- Al-substituted rutile TiO2 (8-f.u. supercell, 2 Al_Ti, 1 oxygen vacancy), lowest arrangement found, (101) film strained 50% of the way to the lattice of MoO2, space group P1, the ideal rutile cell's axes, single domain at 0 K and fixed strain: LDA (remark: the same calculation in r2SCAN+rVV10 missed its lab check; undoped rutile TiO2 comes out much too soft) lowest principal static dielectric constant 25.1, intermediate principal static dielectric constant 30.8, largest principal zero-frequency dielectric constant 80.8
- periodic stack of TiO2 and HfO2 (110) layers sharing one rutile lattice, 1 and 1 cation planes in turn, stress-free, space group Pm, the ideal rutile cell's axes a ≤ b, single domain at 0 K and fixed strain: r2SCAN+rVV10 with PBEsol's Born charges and ε∞ (remark: this method missed its lab check; the cell is polar, so this may be a frozen ferroelectric's response; undoped rutile TiO2 comes out much too soft) lowest principal static dielectric constant 27.0, intermediate principal static dielectric constant 42.1, largest principal zero-frequency dielectric constant 123